Computed values

the first transition state in the aqueous cleavage of the Hf-O bond of Hf(OH)3-OTi(OH)3 (a cluster model of doped or mixed HfO2) by H3PO4 (3 further explicit waters, etchant at 1 mol/L, a path on which the metal first binds the new group; at this point: Hf-O forms) was studied in ωB97M-V/SMD//B3LYP-D4, where its WBI of the Hf–O bond to the leaving group equals 0.62 and its Wiberg index of the developing Hf···O bond equals 0.12.
the short-circuited Nb(110)/Pca2_1-Hf0.5Zr0.5O2(001)/Nb(110) heterostructure (8 cation planes thick, ordered alloy, bcc Nb strained to fit the film, abrupt single-domain model, polarization counted from cubic fluorite, polarized from bottom to top, with one O moved from the film's outermost layer into the electrode at the top interface, one per 79 Å², neutral cell) was studied in r²SCAN+rVV10 (remark: not checked against measurements), where its nearest Zr-to-vacancy distance (relaxed) equals 2.34 Å, its nearest O-to-vacancy distance (relaxed) equals 2.53 Å, its nearest Nb-to-vacancy distance (relaxed) equals 2.09 Å, its nearest Hf-to-vacancy distance (relaxed) equals 2.17 Å and its relaxed nearest-neighbour distance from the displaced O to Nb equals 2.08 Å.
Within harmonic transition-state theory on RPBE//rev-vdW-DF2, the reaction SiH3N(CH3)2* → N(CH3)2* + SiH3* on Si-terminated Mo3Si(110) precovered with 5.9 I per nm² (1.35 nm² cell) (remark: the layer rearranges into a higher form than its reference, and a lower one may exist; may be too fast, as any rise to the separated fragments isn't counted; the reactant is unbound in this method, so this means little) is found to have a log10 of the rate constant of the forward reaction in s⁻¹ at 200 °C of -28.0, a log10 of the rate constant of the forward reaction in s⁻¹ at 300 °C of -21.4 and a log10 of the rate constant of the forward reaction in s⁻¹ at 400 °C of -16.8.
the aqueous oxidation of the Ge-Si bond of GeH(SiH3)2-SiH3 (a cluster model of SiGe) by peracetic acid with HF (3 further explicit waters, etchant at 1 mol/L, its parts already together, one-step oxidation) was studied in PBE0-D3(BJ)/SMD//B3LYP-D4 (remark: this method missed its lab check; ωB97M-V's barriers for Ge and SiGe are far above those from measured etch rates), where its ΔG‡(25 °C, largest rise from reactants or any earlier minimum) equals 103.7 kJ/mol and its decadic logarithm of the Eyring–Polanyi rate per bond in s⁻¹ at 25 °C with the pre-formed etchant complex at 1 mol dm⁻³ equals -5.4.
the reaction Hf(CH3O)(MeCp)2(CH3)(NH2)* → Hf(CH3O)(MeCp)2(CH3)* + NH2* on Hf/N-terminated HfN(100) was studied in RPBE//rev-vdW-DF2, where its activation energy from the adsorbed reactant equals 0.81 eV.
a dangling bond of O3≡Si• type near the SiO2/Si0.75Ge0.25(001) interface (Si0.75Ge0.25 strained to Si) (3.6 Å into the amorphous SiO2 from interface 2, total charge 0, reaction: Si• + H2S → Si-SH + H) was studied in HISS + transition-state theory with a kT/h prefactor (remark: one path at one site in one model; not checked against measurements), where its base-10 logarithm of the reverse rate constant (s⁻¹) including zero-point energy at 125 °C equals 10.0 and its base-10 logarithm of the reverse rate constant (s⁻¹) including zero-point energy at 400 °C equals 11.4.
An O atom (bonded to 1 H at 1.03 Å and 3 Ga at 1.92 to 2.17 Å; bonded to the added H; 5.6 Å into the β-Ga2O3 from the interface) at an O vacancy with added 2 H (charge +4; 2.5 Å into the β-Ga2O3 from the interface) in a stack of amorphous Al2O3 on (-201) β-Ga2O3 was studied in r²SCAN ΔSCF on HSE06 geometries (remark: atoms' shifts narrowly missed their lab check; one small model of the interface; the glass has partly ordered; includes a wider rearrangement of the stack; atoms move off their sites; the passivant doesn't stay bonded at the defect), where its EB(O 1s, with defect) − EB(O 1s, same atom without defect) equals 2.58 eV.
Within LAK on r²SCAN geometries, an In atom (bonded to 5 O; 2.57 Å from the defect) at interstitial H (charge -1; as a hydroxyl; nearest metals Zn at 2.4 Å, In at 2.6 Å, In at 2.7 Å, In at 3.0 Å and In at 3.3 Å) in amorphous InGaZnO_x (In/Ga/Zn molar ratio 4/1/1) (remark: such values missed their lab check, which had only other elements; a learned potential made the glass; metals trap two of the electrons, and in HSE06 such forms are almost never as stable as charge +1; includes a lasting rearrangement of the glass) is found to have a ¹¹⁵In NQCC (C_Q) of -134 MHz.
La impurity at the Σ5 (310)[001] symmetric tilt grain boundary in face-centered cubic Cu (solute on the Cu site 1.6 Å away from the interface plane, boundary area of 0.81 nm² per solute atom) was studied in r2SCAN (remark: this method missed its lab check), where its solute segregation energy, referenced to a substitutional site in bulk Cu (negative values favour segregation) equals -1.76 eV.
Within r²SCAN+rVV10, Mg/GaAs(110) (single adatom, bare surface) (remark: this method missed its lab check on barriers; a lower route may have been missed) is found to have an activation energy for adatom hopping in the second easiest direction of 1.233 eV.
The etch step (*N)2SiF2 + H(g) → (*N)SiF2• + *NH (H• breaking the Si-N back bond, from the N side; once the site has reacted with 1 HF; the site also has a dative bond to *NH2) on β-Si3N4(0001) with 6.0 F and 6.0 NH per nm² (1.50 nm² cell) was studied in rev-vdW-DF2//r²SCAN+rVV10 (remark: not checked against measurements), where its binding energy of the reactant to the surface (negative if bound) equals -0.06 eV, its product energy relative to the separated reactants equals 0.46 eV and its ΔE_rxn (separated reactants → product, best site found) equals -0.21 eV.
Within rev-vdW-DF2, the band of the antisymmetric C-H stretch of CH3 bonded to C (the higher in wavenumber of 2 such; one mode per cell) at the reacting site after the step O-MoCl4* + BEt3 → O-MoEtCl3* + BEt2Cl (earlier: MoCl5 binds at O-H and loses Cl as HCl) on low-cristobalite SiO2(101) (single-silanol coverage: 4.9 nm⁻²) (slab model with a cell area of 1.6 nm²) (remark: not checked against measurements; the product may have lower forms) is found to have an IR band intensity per simulation cell (electric field along the surface normal) of 0.1 km/mol.
The Ti-H pair (Ti on Ir's site and interstitial H) in Ir (space group Fm-3m) (108-site supercell) was studied in PBEsol on rescaled r²SCAN geometries (remark: not checked against measurements), where its binding energy Eb in the most energetically favorable arrangement identified (positive values indicate attraction) equals 0.163 eV.
Within ωB97X-D3(BJ), the transition state of the gas-phase protolysis Ru(CH2CHCH2)2(cod) + HI → Ru(CH2CHCH2)(cod)I + CH3CHCH2 (singlet path, step 2 of 2; cod: 1,5-cyclooctadiene) is found to have a magnitude of ν_imag of 117 cm⁻¹ and a Hirshfeld group charge Q of the atoms originating from the first reactant of 0.59 e.
Within RPBE//rev-vdW-DF2, CoCp2 adsorbed on Co/Si-terminated CoSi(100) precovered with 14.1 Si per nm² (periodic surface cell of 1.56 square nanometres) (remark: the same calculation in rev-vdW-DF2 missed its lab check on clean surfaces) is found to have an adsorption energy (negative values indicate binding) of -0.39 eV and an adsorption energy relative to that on the clean surface (positive = destabilized) of -0.12 eV.
Within B3LYP-D4/C-PCM, the third reaction intermediate for HF-induced rupture of the Si-O bond in a Si(OH)3-OSi(OH)3 cluster representing SiO2, in aqueous solution (1 further explicit water, etchant at 1 mol/L, associative path; at this point: adduct) is found to have an interatomic distance r(Si-O) for the bond to the departing group of 1.992 Å, a Si-F bond length (entering group) of 1.674 Å and an angle between the newly formed bond and the leaving-group bond of 177 °.
Within harmonic transition-state theory on RPBE//rev-vdW-DF2, the surface reaction SiCl4* → SiCl3* + Cl* over PtSi(011), Si-terminated, axes b < a < c, with a preadsorbed F density of 5.1 per nm² (periodic surface cell of 1.58 square nanometres) (remark: the surface itself rearranges; the layer rearranges into a higher form than its reference, and a lower one may exist; may be too fast, as any rise to the separated fragments isn't counted; the reactant is unbound in this method, so this means little) is found to have a log10 of the rate constant of the forward reaction in s⁻¹ at 200 °C of -13.8, a log10 of the rate constant of the forward reaction in s⁻¹ at 300 °C of -9.2 and a log10 of the rate constant of the forward reaction in s⁻¹ at 400 °C of -6.0.
Within ωB97M-V/SMD//B3LYP-D4, the intermediate in the aqueous oxidation of the Si-H bond of SiH(SiH3)2-H (a cluster model of silicon) by HO2⁻ (4 further explicit waters, etchant at 1 mol/L, multistep oxidation; at this point: adduct) is found to have a WBI of the Si–H bond to the leaving group of 0.91, an IAO partial charge of the central Si of 0.38 e, a leaving H atom charge (IAO) of -0.16 e and a Si-O WBO (newly formed bond) of 0.32.
Within HSE06 on r²SCAN geometries, a Zn atom (bonded to 4 O at 1.92 to 2.05 Å) in amorphous In-Ga-Zn oxide (In:Ga:Zn = 1:3:6) (defect-free, quenched sample 8) (remark: such values missed their lab check; a learned potential made the glass) is found to have a zinc-67 quadrupolar coupling C_Q of 17.6 MHz.
Within r²SCAN + harmonic transition-state theory, Si DB with Si_2O backbonding near the SiO2/Si(001) interface (1.2 Å into the Si from interface 1, total charge 0, reaction: Si-Cl + H2O → Si-OH + HCl) (remark: one path at one site in one model; an end point may not be fully relaxed; only H's modes are counted; no tunnelling; not checked against measurements) is found to have a deuterium kinetic isotope effect (kH/kD) on the forward rate constant at 125 °C of 3.0 and a deuterium kinetic isotope effect (kH/kD) on the forward rate constant at 400 °C of 2.1.
Within HSE06 ΔSCF, a Si atom (bonded to 2 O at 1.70 to 1.80 Å and 2 Si at 2.41 to 2.44 Å; 0.0 Å from the defect's centre; 0.1 Å into the Si from the interface) at a Si dangling bond (backed by two Si and one O) (charge +1; 0.1 Å into the Si from the interface) in a stack of Al2O3 on Si(001) (remark: atoms' shifts narrowly missed their lab check; one small model of the interface; the frozen core made Si's shifts 12% too large in test molecules) is found to have a BE(Si 2p) − mean BE(Si 2p inside defect-free Si) of 2.87 eV.
HCN* dissociation to CH* + N* over Si-precovered, Si-terminated TaSi2(10-12) (7.9 adatoms/nm²) (periodic surface cell of 1.53 square nanometres) was studied in harmonic transition-state theory on RPBE//rev-vdW-DF2 (remark: the surface itself rearranges), where its log10 of the reverse rate coefficient in s⁻¹ per surface site at 300 °C, for unit coverages of the reacting species equals -4.3.
An O atom (of a hydroxyl; neighbours Ga at 2.10 Å (which has 5 O), In at 2.19 Å (6 O), In at 2.28 Å (6 O); H at 0.975 Å; 0.98 Å from the defect) at interstitial H (charge +1; as a hydroxyl; nearest metals In at 2.5 Å, Ga at 2.7 Å, In at 2.7 Å, In at 2.8 Å and Ga at 2.9 Å) in a-InGaO (In:Ga = 1:1) was studied in LAK ΔSCF on r²SCAN geometries (remark: a learned potential made the glass; without the cell's charged background, about 0.2 eV higher per unit of positive charge), where its O 1s core-level binding energy shift relative to the O average in the defect-free film equals 1.42 eV.
Within r2SCAN, Cl bound to the C vacancy in WC (space group P-6m2) (chlorine with 6 W and 8 C in its coordination shell) (remark: rough, from a coarse k-mesh) is found to have an Ω_rel of 7.5 Å^3.
Within r²SCAN + T-matrix and Boltzmann transport, a Mn-on-In substitution in c-In2O3 (site In (C2), q = +1, 3 unpaired electrons, free-carrier scattering off, N_def = 1×10²⁰/cm³) (remark: this method missed its lab check on dopants that give free carriers; the defect's scattering is probably a little low; leaves out scattering by the defect's spin or reorientation) is found to have a mean defect scattering rate of 0.5 THz phonons of 0.017 ns⁻¹, a mean defect scattering rate of 1 THz phonons of 0.27 ns⁻¹, a mean defect scattering rate of 1.5 THz phonons of 1.4 ns⁻¹, a mean defect scattering rate of 2 THz phonons of 4.7 ns⁻¹, a mean defect scattering rate of 3 THz phonons of 36 ns⁻¹ and a mean defect scattering rate of 4 THz phonons of 52 ns⁻¹.
the reaction SiH2I2* → SiH2I* + I* on Si-terminated MnP-type RhSi(011) (axes b < a < c) precovered with 4.4 PF3 per nm² (periodic surface cell of 1.58 square nanometres) was studied in rev-vdW-DF2 (remark: this method missed its lab check on clean surfaces' barriers), where its activation energy from the adsorbed reactant equals 1.17 eV, its reverse activation energy relative to the separately adsorbed products equals 1.51 eV and its transition-state energy relative to the gas-phase reactant equals 0.81 eV.
a Pca2_1 ZrO2 (101) slab in vacuum (5 cation layers) (uncapped clean surfaces, c-axis polar) was studied in LDA on r²SCAN+rVV10 geometries (remark: not checked against measurements; it may have no barrier to the lower form; only metastable), where its E_vac(P+ face) − E_vac(P− face) equals -1.29 eV.
Within harmonic transition-state theory on RPBE//rev-vdW-DF2, the bond-breaking step that turns adsorbed CH3CHCH2 into adsorbed CH3CHCH plus hydrogen adatom on Si/Ti-terminated Ti5Si3(0001) (remark: the program warned about an electronic state) is found to have a log10 of the rate constant of the forward reaction in s⁻¹ at 200 °C of 5.2, a log10 of the rate constant of the forward reaction in s⁻¹ at 300 °C of 6.6, a log10 of the rate constant of the forward reaction in s⁻¹ at 400 °C of 7.5, a log10 of the reverse rate coefficient in s⁻¹ per surface site at 300 °C, for unit coverages of the reacting species of -2.2 and a log10 of the reactive sticking probability at 300 °C of -3.6.
Pd in place of one Co atom 1.9 Å below the ferromagnetic Co(0001) surface was studied in RPBE on rescaled rev-vdW-DF2 geometries (remark: the same calculation in rev-vdW-DF2 missed its lab check on pure metals), where its E_sub (Pd from Pd(s), Co to FM Co(s)) equals 0.46 eV and its E_seg (vs. equivalent site 4.0 Å deep, negative when this site is preferred) equals 0.13 eV.
Within r²SCAN+rVV10, the reaction Si-O + H2S → Si-SH + H-O of one molecule with one Si-O bond in BPSG with an atomic ratio B:P:Si = 3:2:14 (modeled as Si28B6P4O75) (at one 1.6 Å bond picked for a low product, with the attacked Si bonded to 4 O, and the leaving O to 1 B and 1 Si at an angle of 140° to the bond, in the product) (remark: the glass is a bond-switching model) is found to have a QTAIM charge of the attacked Si center of 3.14 e, a net Bader charge on the departing O of -1.50 e, a Bader charge q of the S from the incoming molecule of -0.65 e and a Bader charge of the transferred hydrogen of 0.68 e.
SiH2Cl2 adsorbed on Si-terminated IrSi(011) (axes b < a < c) precovered with 8.9 Cl per nm² (1.57 nm² cell) was studied in rev-vdW-DF2 (remark: this method missed its lab check on clean surfaces), where its adsorption energy (negative values indicate binding) equals -0.32 eV.
Within r²SCAN+rVV10, the band of the antisymmetric C-H stretch of CH3 bonded to In (4 modes per cell) at the reacting site after the step InMe3 → InMe2* + Me* on O/Ru(0001) at θ = 1/4 ML, hcp hollow sites, (2×2) (slab model with a cell area of 1.0 nm²) (remark: the product may have lower forms) is found to have a ⟨d⟩ of the stretching bonds of 1.092 Å and an interatomic force constant along the bond axis, from the Cartesian Hessian of 30.9 eV/Å².